First-principles data

We ran r2SCAN+rVV10 on Ba$_{8}$P$_{4}$OF$_{2}$ (No. 139) and found that its density ρ is 4.73 g/cm3.

When In$_{3}$Sn$_{2}$ (No. 71) is calculated with r²SCAN, the density ρ is 7.19 g/cm3.

We ran r2SCAN+rVV10 on Sn$_{4}$GeS$_{6}$ (No. 9) (remark: elastically unstable) and found that its density ρ is 4.00 g/cm3.

We ran r²SCAN on PuRh$_{3}$C (No. 221) and found that its density ρ is 12.8 g/cm3.

We ran r²SCAN on BaSrCa (No. 156) and found that its density ρ is 2.71 g/cm3.

We ran r²SCAN on Ti$_{5}$Rh$_{4}$Pd (No. 47) and found that its density ρ is 8.43 g/cm3.

We ran r²SCAN on MoMn$_{4}$Ru (No. 216) and found that its density ρ is 8.71 g/cm3.

We ran r²SCAN on Ag2Cr2SbS6 (C2/m) and found that its density ρ is 4.21 g/cm3.

We ran r²SCAN on K$_{4}$PuF$_{10}$ (No. 87) and found that its density ρ is 3.77 g/cm3.

We ran r²SCAN on Ca$_{4}$Sn$_{2}$N (No. 141) and found that its density ρ is 3.98 g/cm3.

When YbFePoO$_{6}$ (No. 163) is calculated with r2SCAN+U, the density ρ is 7.69 g/cm3.

When NiIr$_{2}$F$_{8}$ (No. 12) is calculated with r2SCAN+U, the density ρ is 7.66 g/cm3.

When Mn$_{2}$Sn(PO$_{4}$)$_{3}$ (No. 167) is calculated with r2SCAN+U, the density ρ is 3.81 g/cm3.

We ran r²SCAN on Hf4ZnIn2 (Cmmm) and found that its density ρ is 11.1 g/cm3.

We ran r²SCAN on LiCaNpO$_{5}$ (No. 15) and found that its density ρ is 5.44 g/cm3.

When VRuRhGe (I-4m2) is calculated with r²SCAN, the density ρ is 10 g/cm3.

We ran r²SCAN on Ba2Pt4Sn3As (P-4m2) and found that its density ρ is 10.4 g/cm3.

When orthorhombic CaCuCo2F8 (Cmmm, No. 65) is calculated with r2SCAN+U, the density ρ is 4.08 g/cm3.

When SrPdO$_{2}$ (No. 67) is calculated with r²SCAN, the density ρ is 6.63 g/cm3.

We ran r²SCAN on Ba$_{6}$Mg$_{7}$F$_{26}$ (No. 71) and found that its density ρ is 4.64 g/cm3.

When PdAuF$_{5}$ (No. 15) is calculated with r²SCAN, the density ρ is 6.02 g/cm3.

We ran r²SCAN on Fe$_{3}$Sn (No. 59) and found that its density ρ is 8.39 g/cm3.

When SrFe$_{2}$Si$_{2}$ (No. 70) is calculated with r²SCAN, the density ρ is 4.71 g/cm3.

We ran r²SCAN on VMn$_{2}$Rh$_{3}$ (No. 47) and found that its density ρ is 9.48 g/cm3.